tetragonal NiIr [P4/mmm, tetragonal] | r2SCAN | nearest-neighbour Ni–Ir distance: 2.58 Å